Calculated properties

Calculations on Y3Zn11 in Immm, No. 71 (relaxed using the r2SCAN functional, a the shortest axis and c the longest) with r²SCAN + SOC yield a product ρλ of resistivity and mean free path (constant mean free path, along a) of 11.5 ×10⁻¹⁶ Ω m², a product ρλ of resistivity and mean free path (constant mean free path, along b) of 21.1 ×10⁻¹⁶ Ω m², a product ρλ of resistivity and mean free path (constant mean free path, along c) of 18.8 ×10⁻¹⁶ Ω m² and a product ρλ of resistivity and mean free path (constant mean free path, from the conductivity's mean over directions) of 16.0 ×10⁻¹⁶ Ω m².

Calculations on the gas-phase reaction La(NMe2)3 + NH3 → La(NH2)(NMe2)2 + HNMe2 with transition-state theory on PBE0-D3(BJ) (remark: not checked against measurements; the saddle lies below the separated products; the reactants first form a complex; the barrier from the reactants' complex may be much higher; at the collision or kT/h limit) yield a log10 of the rate per molecule in s⁻¹ under 100 Pa of the co-reactant (200 °C) of 7.0.

With r²SCAN+rVV10, we obtain for rearranged OH-terminated amorphous SiO2 after adsorption of 0.7 HF/nm² (1.45 nm² supercell) (remark: a rebuilt layer, which a real surface needn't reach; one patch of a glass that a learned potential made) a mean Bader charge (added H bonded to 1 O) of 0.64 e and a mean H-O bond length (added H bonded to 1 O) of 0.972 Å.

Calculations on one Ar atom on suspended graphene with a hexagonal hexavacancy whose 6 edge carbons are substituted with N with transition-state theory on rev-vdW-DF2 on r²SCAN+rVV10 geometries (remark: not checked against measurements; rough, by a factor of ten or more; no tunnelling) yield a log10 of the rate of crossing the barrier through the sheet in s⁻¹ (per opening, from the gas at 1 bar, 25 °C) of -6.7 and a log10 of the rate of crossing the barrier through the sheet in s⁻¹ (per opening, from the gas at 1 bar, 400 °C) of 0.5.

With HSE06 hybrid DFT, we obtain for a zirconium vacancy in monoclinic zirconia (spin magnetic moments of 1 and 0 μB in charge states -1 and -2, respectively, metastable in charge state -1) (remark: one charge is never the lowest (negative U); the host also self-traps holes; such barriers missed their lab check, and real ones can be far lower) a Marcus capture barrier (hole capture at charge -2) of 0.04 eV.

With r²SCAN on r²SCAN+rVV10 geometries, we obtain for a C atom (in C2H6N; bonded to 3 H and N; C-N 1.47 Å) of the adsorbed product of the step SiMe3(NMe2) → SiMe3* + NMe2* on (2×2)-O/Ru(0001) (0.25 ML, hcp hollow) (surface coverage 0.99 nm⁻²) (remark: the product may have lower forms) a Bader charge of C (ground state) of 0.29 e, a Bader charge of C (with the core hole, counting its charge) of -0.79 e and an adsorbate's gain of Bader electrons with the core hole (which overstates the charge transfer) of 0.50.

With LAK + Landauer transport, we obtain for Mg at the Σ5 (210)[001] symmetric tilt grain boundary in bcc Mo (substituting for Mo, 1.13 solute atoms per nm²) (remark: the same calculation in r2SCAN missed its lab check on pure metals' clean boundaries; may not be converged) a specific resistance added to the clean boundary's of 0.063 fΩ m², a specific resistance of 1.05 fΩ m², a mean electron reflection probability of 55.2 % and a Landauer conductance per area of 0.5230 ×10¹⁵ S/m².

With HSE06+rVV10 on r²SCAN+rVV10 geometries, we obtain for a lone molybdenum (Mo) atom on free-standing pristine monolayer h-BN, lattice stretched 6% in both in-plane directions (remark: the same calculation in r2SCAN+rVV10 missed its lab check) a binding energy (at its deepest site, against the free atom, positive if bound) of 0.27 eV and an energy relative to the free atom (at the transition state for passing through) of 3.19 eV.

With DD-RSH-CAM, we obtain for interstitial sodium in CuAu-I GaAlAs2 (ordered alloy) (remark: a lower state may be missing; the carriers may be the host's own; a further charge may be stable; this method missed its lab check) an only stable charge of 1 e.

With r2SCAN meta-GGA, we obtain for a Zn atom (bonded to 4 O; 2.68 Å from the defect) at interstitial H (charge -1; as H on metal; nearest metals Zn at 1.7 Å, Zn at 1.8 Å, Zn at 2.2 Å, Zn at 2.7 Å and Zn at 2.9 Å) in amorphous 1:1:4 indium-gallium-zinc oxide (remark: such values missed their lab check; a learned potential made the glass; usually not the lowest form at this charge) a quadrupole coupling C_Q of ⁶⁷Zn of 22.8 MHz and a field-gradient asymmetry η of 0.74.

With ωB97X-D3(BJ), we obtain for gaseous OCH3 (name: methoxy radical) a Hirshfeld charge on the CH3 group of 0.14 e, a Hirshfeld charge on the O atom of -0.14 e, a Hirshfeld spin population on the CH3 group of 0.17 and a Hirshfeld spin population on the O atom of 0.83.

With HSE06 on r²SCAN geometries, we obtain for an In atom (neighbours O at 2.04, 2.10, 2.16, 2.22 and 2.34 Å; nearest metal Ga at 3.16 Å; 2.38 Å from the defect) at an O vacancy (charge +1; the missing O was bonded to 3 In and 1 Ga; nearest metals Ga at 1.8 Å, In at 2.3 Å, In at 2.4 Å, In at 3.2 Å and In at 3.7 Å) in amorphous In-Ga oxide (In:Ga = 3:1) (remark: a learned potential made the glass; it may ionize in a larger cell; this form is never the stable one in HSE06) a net s spin on the atom (in its PAW sphere) of 0.011 electrons, a net p spin on the atom (in its PAW sphere) of 0.005 electrons and a net d spin on the atom (in its PAW sphere) of 0.003 electrons.

Calculations on a Ga atom (bonded to 4 O; 3.41 Å from the defect) at interstitial H (charge -1; as H on metal; nearest metals Zn at 1.6 Å, Zn at 1.8 Å, Zn at 2.8 Å, Zn at 3.2 Å and Ga at 3.3 Å) in amorphous Ga-Zn-O with Ga:Zn = 1:2 with r2SCAN meta-GGA (remark: not checked against measurements; a learned potential made the glass; usually not the lowest form at this charge; includes a lasting rearrangement of the glass; without the cell's charged background, about 0.2 eV higher per unit of positive charge; with the core hole its sign may differ) yield an initial-state Ga 1s binding-energy shift (relative to its element's mean in the defect-free film) of -0.16 eV and an initial-state Ga 1s binding-energy shift (relative to the same atom without the defect) of -0.07 eV.

Calculations on the reaction H(g) → H(surface) on H/Al(110) with 2.2 H atoms nm⁻² adsorbed on the originally clean surface (0.90 nm² supercell) with RPBE//r²SCAN+rVV10 (remark: r2SCAN+rVV10 missed its lab check) yield a mean reaction energy (from zero up to this coverage) of -2.14 eV.

With PBEsol (partly with r²SCAN force constants) + T-matrix and Boltzmann transport, we obtain for interstitial Li in ZnInGaO4 in R3m (ordered model, charge +1, no free-carrier scattering, averaged over directions) (remark: the same calculation in r2SCAN missed its lab check on dopants that give free carriers; the defect's scattering is probably a little low; the real, disordered material conducts heat much less well) a lattice thermal conductivity at 300 K (1e17 defects/cm³) of 23.2 W/(m K), a lattice thermal conductivity at 300 K (1e18 defects/cm³) of 23.2 W/(m K), a lattice thermal conductivity at 300 K (1e19 defects/cm³) of 22.8 W/(m K), a lattice thermal conductivity at 300 K (1e20 defects/cm³) of 20.5 W/(m K) and a lattice thermal conductivity at 300 K (1e21 defects/cm³) of 13.9 W/(m K).

Calculations on a Ge dangling bond bonded to two Si atoms and one Ge atom near the interface between SiO2 and fully relaxed Si0.5Ge0.5(001) (0.5 Å deep in Si0.5Ge0.5, measured from interface 2) with HISS (remark: one site in one model; the same calculation in HSE06 failed its lab check on Si and SiC) yield a transition level above valence band of Si0.5Ge0.5 (0/-1) of 0.44 eV.

Calculations on the reaction O-H* + Ru(tmm)(CO)3 → O-Ru(CO)3(tmm·H)* (Ru(tmm)(CO)3 = tricarbonyl(trimethylenemethane)ruthenium) on TiN(111) + 1 ML O (next-layer N sites) + 1/3 ML H (on O) (0.93 nm² periodic slab, gas held at 10 Pa) with transition-state theory on optB88-vdW//r²SCAN+rVV10 (remark: r2SCAN+rVV10 missed its lab check on sticking probabilities; a structure isn't fully relaxed; the product can fall back, so it assumes a further step that takes 1 s; the saddle may be that of another motion) yield a log10 of the net rate per site in s⁻¹, ignoring competing reactions (150 °C) of -8.4, a log10 of the net rate per site in s⁻¹, ignoring competing reactions (250 °C) of -7.1, a log10 of the net rate per site in s⁻¹, ignoring competing reactions (350 °C) of -7.7 and a log10 of the net rate per site in s⁻¹, ignoring competing reactions (450 °C) of -8.5.

With r2SCAN meta-GGA, we obtain for vacancy-assisted nickel migration in tantalum nitride in P-6m2, No. 187 (substituting for Ta, as a complex with a vacant Ta site) a Bader charge of Ni (in the lowest state) of 0.55 e, a magnetic moment of Ni (in the lowest state) of 0.85 μB, a relaxation volume (in the lowest state) of -6.6 Å³, a shortest Ni-N distance (in the lowest state) of 2.15 Å and a shortest Ni-Ta distance (in the lowest state) of 2.62 Å.

Calculations on the aqueous cleavage of the Si-N bond of Si(OSi(OH)3)(OH)2-NHSiH3 (a cluster model of nitride with silica on it) by water (associative reaction in pure water with 3 more waters included explicitly) with ωB97M-V/SMD//B3LYP-D4 (remark: this method missed its lab check) yield an electronic energy of the product complex relative to the separated reactants of -84.1 kJ/mol.

With ωB97M-V//ωB97X-D3(BJ), we obtain for the gas-phase dissociative ionization e⁻ + Fe(C4H6)(CO)3 → Fe(CO)3 + 1,3-C4H6⁺ + 2 e⁻ (ligand: butadiene) (remark: not checked against measurements; the double hybrid and the other functionals disagree) a thermochemical threshold energy at 0 K of 11.08 eV.

Calculations on an F atom (bonded to C, and to Al of the surface) of intact adsorbed CF3COOH on bare (0001) surface of α-Al2O3 (surface coverage 0.73 nm⁻²) with r²SCAN ΔSCF on r²SCAN+rVV10 geometries (remark: not checked against measurements; at best metastable, as a reacted form is lower; a bond of the surface opens) yield a core-level F 1s binding-energy shift (relative to F bonded to C in gaseous CF3COOH) of -1.29 eV, an initial-state part of the F 1s shift (relative to F bonded to C in gaseous CF3COOH) of 0.40 eV and a final-state (screening) part of the F 1s shift (relative to F bonded to C in gaseous CF3COOH) of -1.69 eV.

With r²SCAN+rVV10, we obtain for one CO2 molecule in hydrogenated amorphous silicon carbonitride (SiCN:H) with 39% H (modelled as Si36N22C28H54) (at one cell's bottleneck, in a ring of 13 Si, 10 C and 3 N atoms, centred 1.98 Å from the nearest atom of the undisturbed glass, closest contact O to H 2.27 Å) (remark: the glass is a bond-switching model; for the intact gas, which may also react with the glass) a length of the hop over the barrier of 3.1 Å, a largest net move of an atom of the glass in the hop over the barrier of 0.7 Å, a barrier of that single hop from its shallower side (at coarser settings) of 0.05 eV and a barrier of that single hop from its deeper side (at coarser settings) of 0.63 eV.

With r²SCAN+rVV10, we obtain for (Gd,Nb)-codoped HfO2 in the non-polar Pbcn phase, with Gd on 6.25% and Nb on 6.25% of cation sites (zero external stress, random alloy modelled by one Hf28Gd2Nb2O64 SQS) a volume per cation site of 36.63 Å³.

With ωB97X-D3(BJ), we obtain for gaseous SiH2(NHMe2)⁺ (doublet, cation of: (dimethylamine)dihydridosilicon) a zero-point energy of 3.075 eV.

With r²SCAN+rVV10//rev-vdW-DF2, we obtain for cyclo[CCHCH(O)CH2CH2CH]* → cyclo[CCCH2CH2CH(O)CH]* + H* on W(110) (remark: not checked against measurements) a reaction energy (each species adsorbed separately) of -1.08 eV.

With r²SCAN+rVV10, we obtain for Pca21-phase ZrO2 with silicon on 6.25% of its cation sites and charge-uncompensated vacancies on 1.56% of its O sites (zero stress, single Zr30Si2O63 SQS, homogeneous polarization switching via Pbcm, O ions crossing the cation planes) (remark: not checked against measurements) a switching barrier of 155.5 meV per formula unit, an energy of the reversed state relative to the start, with the dopants left in place of 19.3 meV per formula unit and a spontaneous polarization (half the charge switched along c) of 76.5 μC/cm².

With ωB97M-V//ωB97X-D3(BJ), we obtain for gaseous SiBr(NMe2)3 (name: bromotris(dimethylamino)silane) (remark: the ion is at best metastable) a Si 3p share of the extra electron's orbital in the relaxed anion of 34 %, a Si 3s share of the extra electron's orbital in the relaxed anion of 20 %, a Br 4p share of the extra electron's orbital in the relaxed anion of 18 %, a N 2p share of the extra electron's orbital in the relaxed anion of 14 % and a root-mean-square radius of the extra electron's orbital in the relaxed anion of 2.2 Å.

With HSE06 on r²SCAN geometries, we obtain for the (111) coherent twin boundary in indium arsenide in F-43m, No. 216 (rotational twin, 3% compressive strain normal to the plane, including the work against the corresponding constant stress) (remark: not checked against measurements) a fault energy of 16.4 mJ/m².

With scalar-relativistic r²SCAN, we obtain for an isolated pair of neutral Fe and Tl atoms (lowest electronic state found, head-on collision, by centre-of-mass energy) (remark: not checked against measurements) a distance of closest approach (at 300 eV) of 0.888 Å, a distance of closest approach (at 1000 eV) of 0.658 Å and a distance of closest approach (at 3000 eV) of 0.4793 Å.

With optB86b-vdW, we obtain for an α-In2Se3 vdW bilayer stacked AcBbA BcCaB with fourfold coordination in the two inner cation planes (anion sites in capitals, lowest plane first, at a biaxial strain of +2%) (remark: not checked against measurements; a layer's own planes slip at some shifts, so it may keep its form only by symmetry) an electrostatic potential step (vacuum above minus below) of 0.4 mV, an interlayer shear mode of rigid layers of 12.6 cm-1, an interlayer breathing mode of rigid layers of 21.1 cm-1 and a mean electrostatic potential at the upper layer's atoms minus the lower's of -0.3 mV.

Calculations on an extra Ge atom in amorphous Si3N4 (charge 0, mean over cells' lowest sites) with DD-PBE0 on r²SCAN geometries (remark: not checked against measurements; a learned potential made the glass; the guest binds to a flaw of the glass in some cells) yield a solution energy (against a free Ge atom) of -1.75 eV.

With r²SCAN + Boltzmann transport with a constant mean free path, we obtain for Mo3Re2C in P4132 (r2SCAN structure) (remark: this method missed its lab check; the bands' parts of the mean Hall coefficient nearly cancel, so unequal scattering could change even its sign) an apparent carrier density from the size of the mean Hall coefficient at 295 K of 9.37 ×10²² cm⁻³ and a Hall mobility at 295 K per nm of mean free path of 0.346 cm²/(V s).